DFT results

Task: estimate the HSE06 hybrid DFT result for MgGa$_2$Te$_4$ (space group I$\bar{4}$2m).
Answer: calculated smallest direct band-gap energy E$_g$,dir 1.24 eV

Q: What does r²SCAN+rVV10 give for K2Mg(SeO3)2 (space group R-3m)?
A: The volume per atom is 14.6 Å^3/atom.

Task: estimate the r²SCAN+rVV10 with independent particles and HSE06's gap result for Li$_3$GaP$_2$ (space group Cmce) (gap: HSE06, wavelength: 589, thickness: 500).
Answer: spread of the absorption onset energy E$_{onset}$ between polarisations 0.22 eV, α at λ = 589 nm 0.03 per μm, theoretical maximum solar cell efficiency for a film 500 nm thick 10.9 % and ion-clamped dielectric constant within the independent-particle approximation (IPA) 7.32

Q: What does r²SCANh give for BaAlSiH (space group P3m1)?
A: The volume per atom is 21.1 Å^3/atom.